Formula  Space group  Case  Functional  Remark  Result
quadruple perovskite GdMn4Cu3O12  -  -  GGA-PBEsol  -  density of states within about 0.4 eV of the Fermi level 0.320 states/eV per atom; spin polarisation near the Fermi level 22.89 %; largest spin moment on one atom 6.906 μB
MnFe3Ni4  P2/m  neutral Mn vacancy, 32-atom cell, from the pure elements  PET-OMat-S (machine-learned potential)  -  formation energy 1.4 eV
MgCoO3  R-3  (10-11) surface, 8.1 Å film  WC  -  largest spin moment on one atom 1.986 μB
rhombohedral In3GaAl2P3Sb2As  No. 146  -  GGA-PBEsol  -  density of states within about 0.4 eV of the Fermi level 0.087 states/eV per atom; energy of mixing from In4Al2P3Sb2As and Ga4Al2P3Sb2As in the R3 structure 37.41 meV/atom
tetragonal MgSc2Hf  No. 123  (110) slab, 6.8 Å thick  GGA-PBEsol  -  density of states within about 0.2 eV of the Fermi level 1.468 states/eV per atom
trigonal SrCu2Se2  No. 164  -  PET-OMat-S+D3(BJ) (machine-learned potential)  -  volume 20 Å³ per atom
cubic ordered Zn0.25Cd0.75Te  No. 215  -  MACE-MPA-0 (machine-learned potential)  -  formation energy -0.5 eV per atom
tetragonal SrHfIr2Al  No. 119  (100) slab, 17.0 Å thick  HLE17  doubtful  density of states within about 0.2 eV of the Fermi level 0.503 states/eV per atom
monoclinic LiBeN  No. 14  P atom occupying a N lattice site, substituted fraction x = 1/16  r²SCAN  -  calculated widest gap near the Fermi level 2.816 eV; calculated gap between filled and empty levels 2.816 eV
WSeS  C2/m  -  rev-vdW-DF2  -  hole mass (harmonic mean over directions) 0.812 m_e; energy of mixing from WSe2 and WS2 in the P63/mmc structure 0.514 meV/atom
monoclinic In2HfCl2Br4  No. 12  (110) slab, 11.7 Å thick  r²SCAN  -  ionization potential 6.5 eV
trigonal HfTiS2Se2  No. 156  As atom occupying a S lattice site (site 2 of 4), substituted fraction x = 1/12  r²SCAN  doubtful: it includes the strain energy of another functional's geometry  substitution energy 2.8 eV
tetragonal SrMg3La2  No. 123  (110) slab, 11.3 Å thick  r²SCAN  -  mean distance to the nearest neighbour 3.379 Å; distance between the film's outermost nuclei 9.193 Å; shortest distance between two atoms 3.303 Å
MoCoNi2Si5  Imm2  (010) surface, 5.7 Å film  r²SCAN  -  mean distance to the nearest neighbour 2.305 Å; distance between the film's outermost nuclei 3.953 Å; shortest distance between two atoms 2.252 Å
rhombohedral La2PTe  No. 160  (11-20) slab, 4.2 Å thick  r²SCAN+SOC  -  density of states within about 0.2 eV of the Fermi level 0.686 states/eV per atom
orthorhombic Ga2AlSb3  No. 25  Sn atom occupying a Ga lattice site (site 2 of 3), substituted fraction x = 1/8  HSE06  doubtful  substitution energy 1.3 eV
monoclinic Pt3Si  -  Mn atom occupying a Si lattice site, substituted fraction x = 1/8  SevenNet-l3i5 (machine-learned potential)  -  substitution energy 1.1 eV
HgZnTe2  Pmn21  (100) surface, 8.9 Å film  HSE06  -  ionization potential 5.5 eV
FePtCu2  I-4m2  (100) surface, 3.7 Å film  r²SCAN+rVV10  doubtful: it includes the strain energy of another functional's geometry  surface energy 2.2 J/m²
orthorhombic Pd2Al  No. 62  (001) slab, 3.9 Å thick  mTASK  -  calculated band gap 0.0 eV
tetragonal TiAu8  No. 139  -  GGA-PBEsol  -  volume 17 Å³ per atom
monoclinic HfTa2TiO8  No. 8  -  r²SCAN+D3(BJ)  -  density of states within about 0.4 eV of the Fermi level 0.252 states/eV per atom
orthorhombic ordered Ga0.6Al0.4P  No. 44  (100) slab, 7.7 Å thick  r²SCAN  -  surface energy 1.0 J/m²
IrInO4  P2/c  (001) surface, 5.3 Å film  r²SCAN  -  mean distance to the nearest neighbour 1.920 Å; distance between the film's outermost nuclei 4.377 Å; shortest distance between two atoms 1.795 Å
Ag6SiSO8  I41/amd  Zn substituting for Ag (4-fold site), 1 in 12  GGA-PBEsol  -  calculated widest gap near the Fermi level 0.784 eV; calculated gap between filled and empty levels 0.000 eV
trigonal TiNb2Ru3  No. 164  (11-20) slab, 6.6 Å thick  GGA-PBEsol  -  work function 4.6 eV
monoclinic ZnInF5  No. 15  neutral In-on-Zn antisite, 28-atom supercell, elemental reference states  GGA-PBEsol  -  formation energy 0.9 eV
Zr5NO2  -  (110)-oriented slab, around 10 Å in thickness, indices relative to the ordered structure's axes, outermost O exchanged for C  GGA-PBEsol  -  density of states within about 0.2 eV of the Fermi level 0.614 states/eV per atom
hexagonal La3NiSn  No. 194  (10-10) slab, 12.8 Å thick  r²SCAN+rVV10  -  work function 3.1 eV
orthorhombic GeSi5  No. 25  B atom occupying a Si lattice site (site 3 of 7), 10% B substitution  HSE06  -  calculated widest gap near the Fermi level 0.561 eV; calculated gap between filled and empty levels 0.000 eV
monoclinic CuSnBiSe3  No. 11  (001) slab, 8.8 Å thick  BEEF-vdW  -  ionization potential 4.8 eV
FeGa3  P42/mnm  Mn substituting for Ga (3-fold site), 1 in 24  GGA-PBEsol  -  calculated gap between filled and empty levels 0.081 eV